DFT results

- hydrolysis of the Ti–O bond in the TiO$_2$ cluster model Ti(OH)$_3$-OTi(OH)$_3$ by H2O in aqueous solution, no further explicit waters, etchant at 1 mol/L, hydrolysis: r²SCAN-D4/SMD//B3LYP-D4 (remark: this method missed its lab check; the change with temperature is unreliable; the metal has fewer neighbors than in many solids, so may react far more easily than its film; the metal may hold too few waters; ωB97M-V's barriers on metals are below measured ones; forms with a further bridge, which can be much lower, were left out) log10 k (Eyring, per bond, k in s⁻¹, 80 °C, pure water) 5.7, log10 k (Eyring, per bond, k in s⁻¹, 160 °C, pure water) 6.1
- 3C-SiC (F$\bar{4}$3m), Mo replacing Si (MoSi), 3C polytype, charge 0, spin 1, about Td symmetry, nucleus: Mo with 4 C at 2.03 Å, part of the defect and with the most spin: HSE06 (remark: transition-metal guests' couplings missed their lab check; the orbital term is left out, and may be large) smallest-magnitude principal value of the ⁹⁵Mo hyperfine tensor 55.2 MHz, intermediate-magnitude principal value of the ⁹⁵Mo hyperfine tensor 55.2 MHz, largest-magnitude principal component of the molybdenum-95 hyperfine interaction 55.2 MHz, ⁹⁵Mo isotropic HFCC due to spin polarization of the core electrons 15.0 MHz
- dimerized Ge(100)-(2×1) with one terminal Ge-H bond per dimer atom, etch step (*Ge)2Ge(OH)2 + H2O(g) → (*Ge)Ge(OH)3 + *GeH (H2O breaking the Ge-Ge back bond; once the site has reacted with 1 H2O), 1.28 nm² cell: r²SCAN+rVV10 Ge-O distance at the transition state (a bond that the reaction forms) 1.89 Å, Ge-H distance at the transition state (a bond that the reaction forms) 1.80 Å, scissile O–H bond length in the transition structure 1.21 angstrom, TS bond distance of the Ge–Ge bond cleaved in the reaction 3.85 angstrom, TS imaginary frequency (lower bound) 676 cm-1
- CH3CHNCH3 adsorbed on Al/Cu-terminated θ-CuAl2(101): detailed balance with unit sticking on rev-vdW-DF2 (remark: this method missed its lab check on binding energies) desorption rate constant at 200 °C, log10(k/s⁻¹) 4.7, desorption rate constant at 300 °C, log10(k/s⁻¹) 7.0, desorption rate constant at 400 °C, log10(k/s⁻¹) 8.7
- Cu (Fm$\bar{3}$m), I atom adsorption on the (111) surface, unreconstructed, with the B step (close-packed, with a triangular microfacet), on the vicinal (332) surface with terraces 11.7 Å wide, one I per 7.6 Å of step, with I at the step, bonded to 1 Cu of the step's edge and 1 Cu of the terrace: PBEsol (remark: not checked against measurements; on a coarse k-mesh; may be a saddle) energy above the most favorable binding site at the step 0.24 eV
- hydroxylated monoclinic ZrO2(-111), with 4.5 bridging OH per nm², surface Zr atom (bonded to 6 O, and to C of the adsorbate; 1.6 Å below the adsorbate-free surface's top heavy atom) beside intact adsorbed CO, coverage 0.75 per nm²: HSE06 ΔSCF on r²SCAN+rVV10 geometries (remark: its lab check passed, but had no case like this; its calibration, in a metal, may not carry over; less sure for a transition metal in a compound) binding energy E$_b$ of the zirconium 3d5/2 level with respect to the vacuum level of the surface without adsorbates (calibrated to one measured line) 185.89 eV
- initially unpassivated tungsten (100) surface with fluorine adsorbed to an areal density of 15.0 atoms/nm², reaction F(g) → F(surface), 0.80 nm² cell: RPBE//r²SCAN+rVV10 (remark: r2SCAN+rVV10 missed its lab check; r2SCAN+rVV10's magnetism here may be an artefact) mean differential reaction energy over the range from zero to this coverage -4.77 eV
- gas-phase protolysis MoCp2Cl2 + N2H4 → Mo(NH2NH)CpCl2 + CpH: transition-state theory with Eckart tunneling on ωB97M-V//ωB97X-D3(BJ) (remark: this method missed its lab check on rates; needs a change of spin, so may be far slower; a far lower saddle may exist) log10 k (k in cm³ molecule⁻¹ s⁻¹, 100 °C, triplet path, high-pressure limit) -28.3, log10 k (k in cm³ molecule⁻¹ s⁻¹, 200 °C, triplet path, high-pressure limit) -25.4, log10 k (k in cm³ molecule⁻¹ s⁻¹, 300 °C, triplet path, high-pressure limit) -23.4, log10 k (k in cm³ molecule⁻¹ s⁻¹, 400 °C, triplet path, high-pressure limit) -22.1